* C8H19ClGaN (P-1, no. 2): r²SCAN+rVV10 mean Bader effective charge Q_B of N -1.26 e, mean Bader effective charge Q_B of H 0.01 e, mean Bader effective charge Q_B of Ga 1.47 e, mean Bader effective charge Q_B of C 0.03 e, mean Bader effective charge Q_B of Cl -0.65 e
* Au2InSbSe4 (P1, no. 1): r²SCAN+rVV10 mean Bader effective charge Q_B of Au -0.04 e, mean Bader effective charge Q_B of In 1.11 e, mean Bader effective charge Q_B of Sb 0.99 e, mean Bader effective charge Q_B of Se -0.51 e
* CaCuW2O8 (P-1, no. 2): r²SCAN+U mean Bader effective charge Q_B of Ca 1.67 e, mean Bader effective charge Q_B of Cu 1.29 e, mean Bader effective charge Q_B of W 3.15 e, mean Bader effective charge Q_B of O -1.16 e
* C13H14N2O2 (P-1, no. 2): r²SCAN+rVV10 mean Bader effective charge Q_B of C 0.23 e, mean Bader effective charge Q_B of H 0.07 e, mean Bader effective charge Q_B of O -1.20 e, mean Bader effective charge Q_B of N -0.80 e
* PuCoAl (Amm2, no. 38): r2SCAN mean Bader effective charge Q_B of Pu 0.93 e, mean Bader effective charge Q_B of Co -1.83 e, mean Bader effective charge Q_B of Al 0.90 e
* Sr2ZnUS5 (Cmc2_1, no. 36): r2SCAN mean Bader effective charge Q_B of Sr 1.56 e, mean Bader effective charge Q_B of Zn 0.90 e, mean Bader effective charge Q_B of U 2.09 e, mean Bader effective charge Q_B of S -1.22 e
* MoO2(TeO3) (P21/c): r²SCAN+rVV10 mean Bader effective charge Q_B of Mo 2.80 e, mean Bader effective charge Q_B of Te 2.54 e, mean Bader effective charge Q_B of O -1.07 e
* SrYAuTe2Se (Cmcm, no. 63): r²SCAN+rVV10 mean Bader effective charge Q_B of Sr 1.50 e, mean Bader effective charge Q_B of Y 1.90 e, mean Bader effective charge Q_B of Au -0.35 e, mean Bader effective charge Q_B of Te -1.01 e, mean Bader effective charge Q_B of Se -1.03 e
* La3NiN (Pnma, no. 62): r2SCAN mean Bader effective charge Q_B of La 1.19 e, mean Bader effective charge Q_B of Ni -1.77 e, mean Bader effective charge Q_B of N -1.81 e
* Na2MgSn2S6 (C2/m, no. 12): r2SCAN mean Bader effective charge Q_B of Na 0.87 e, mean Bader effective charge Q_B of Mg 1.70 e, mean Bader effective charge Q_B of Sn 1.73 e, mean Bader effective charge Q_B of S -1.15 e
* NiPt2F11 (Ibam): r²SCAN+U+rVV10 mean Bader effective charge Q_B of Ni 1.63 e, mean Bader effective charge Q_B of Pt 2.20 e, mean Bader effective charge Q_B of F -0.55 e
* YbHCl (P4/nmm, no. 129): r2SCAN mean Bader effective charge Q_B of Yb 1.53 e, mean Bader effective charge Q_B of H -0.71 e, mean Bader effective charge Q_B of Cl -0.83 e
* SrMg2S3 (P-3m1, no. 164): r2SCAN mean Bader effective charge Q_B of Sr 1.48 e, mean Bader effective charge Q_B of Mg 1.71 e, mean Bader effective charge Q_B of S -1.64 e
* InV(BF4)F2 (P1, no. 1): r²SCAN+U+rVV10 mean Bader effective charge Q_B of In 0.91 e, mean Bader effective charge Q_B of V 1.63 e, mean Bader effective charge Q_B of B 2.52 e, mean Bader effective charge Q_B of F -0.84 e
* Sr3Zn2Bi4 (C2/m, no. 12): r²SCAN+rVV10 mean Bader effective charge Q_B of Sr 1.38 e, mean Bader effective charge Q_B of Zn 0.09 e, mean Bader effective charge Q_B of Bi -1.08 e
* Sc3Ga4Al2 (C2/m): r2SCAN mean Bader effective charge Q_B of Sc 1.39 e, mean Bader effective charge Q_B of Ga -1.43 e, mean Bader effective charge Q_B of Al 0.77 e
* Rb3KNp2Te6 (C2/m, no. 12): r²SCAN+rVV10 mean Bader effective charge Q_B of Rb 0.78 e, mean Bader effective charge Q_B of K 0.78 e, mean Bader effective charge Q_B of Np 1.73 e, mean Bader effective charge Q_B of Te -1.10 e
* PdPtZnIn (F-43m): r2SCAN mean Bader effective charge Q_B of Pd -0.43 e, mean Bader effective charge Q_B of Pt -0.98 e, mean Bader effective charge Q_B of Zn 0.56 e, mean Bader effective charge Q_B of In 0.85 e
* Cs2BaP2O7 (P2_1/c, no. 14): r2SCAN mean Bader effective charge Q_B of Cs 0.89 e, mean Bader effective charge Q_B of Ba 1.70 e, mean Bader effective charge Q_B of P 3.84 e, mean Bader effective charge Q_B of O -1.59 e
* TaRh5Zn4 (P4/mmm, no. 123): r2SCAN mean Bader effective charge Q_B of Ta 1.51 e, mean Bader effective charge Q_B of Rh -0.65 e, mean Bader effective charge Q_B of Zn 0.43 e
* VCu3Au4 (Pmma): r2SCAN mean Bader effective charge Q_B of V 1.23 e, mean Bader effective charge Q_B of Cu 0.30 e, mean Bader effective charge Q_B of Au -0.53 e
* Rb2SrCaBr6 (P21/c): r²SCAN+rVV10 mean Bader effective charge Q_B of Rb 0.86 e, mean Bader effective charge Q_B of Sr 1.58 e, mean Bader effective charge Q_B of Ca 1.57 e, mean Bader effective charge Q_B of Br -0.81 e
* BaIr4As12 (Im-3, no. 204): r2SCAN mean Bader effective charge Q_B of Ba 1.30 e, mean Bader effective charge Q_B of Ir -0.33 e, mean Bader effective charge Q_B of As 0.00 e
* Ca3CuNi2(PO4)4 (C2/c): r²SCAN+U mean Bader effective charge Q_B of Ca 1.68 e, mean Bader effective charge Q_B of Cu 1.27 e, mean Bader effective charge Q_B of Ni 1.39 e, mean Bader effective charge Q_B of P 3.87 e, mean Bader effective charge Q_B of O -1.54 e